HgGaSn2O6 (R3, rhombohedral), +3% biaxial strain parallel to (0001) by PBEsol => perpendicular strain ε⊥ along the (0001) normal -3.064 %
IrRhPt6 (P-6m2), -2.4% biaxial strain in the (0001) plane by r2SCAN => perpendicular strain ε⊥ along the (0001) normal 2.342 %
wurtzite magnesium telluride (P6_3mc, hexagonal), -1% biaxial strain parallel to (0001) by PBE => perpendicular strain ε⊥ along the (0001) normal 0.827 %
MnNiP (P-62m, hexagonal), -1.5% biaxial strain parallel to (0001) by LDA => perpendicular strain ε⊥ along the (0001) normal 1.636 %
Zn4S3Se (P3m1, trigonal), -1% biaxial strain parallel to (0001) by PBE => perpendicular strain ε⊥ along the (0001) normal 0.596 %
Ru5Co (P-3m1, trigonal), -3% biaxial strain parallel to (0001) by PBE => perpendicular strain ε⊥ along the (0001) normal 1.688 %
6H-SiC (P63mc), +1% biaxial strain in the (0001) plane by PBEsol => perpendicular strain ε⊥ along the (0001) normal -0.206 %
TiMoN2 (P6_3/mmc, hexagonal), +2% biaxial strain parallel to (0001) by PBEsol => perpendicular strain ε⊥ along the (0001) normal -0.835 %
TaZrSi2 (R-3m, rhombohedral), +1% biaxial strain parallel to (0001) by PBEsol => perpendicular strain ε⊥ along the (0001) normal -1.556 %
MgZnO2 (P3m1, trigonal), +2% biaxial strain parallel to (0001) by PBE => perpendicular strain ε⊥ along the (0001) normal -2.207 %
MgCd2ZnO4 (P3m1, trigonal), -4.5% biaxial strain parallel to (0001) by PBEsol => perpendicular strain ε⊥ along the (0001) normal 4.086 %
BaSr2Cl6 (P-6), -4.5% biaxial strain in the (0001) plane by r2SCAN => perpendicular strain ε⊥ along the (0001) normal 4.600 %
BiSb3Te6 (R3m, rhombohedral), +0.5% biaxial strain parallel to (0001) by PBE+D3(BJ) => perpendicular strain ε⊥ along the (0001) normal -0.529 %
MoVS2Se2 (P-6m2, hexagonal), -1.2% biaxial strain parallel to (0001) by PBE+D3(BJ) => perpendicular strain ε⊥ along the (0001) normal 0.479 %
WVS3Se (P3m1), +1.6% biaxial strain in the (0001) plane by PBE+D3(BJ) => perpendicular strain ε⊥ along the (0001) normal -0.557 %
ScGe2SbTe5 (P3m1), -1.2% biaxial strain in the (0001) plane by rev-vdW-DF2 => perpendicular strain ε⊥ along the (0001) normal 0.977 %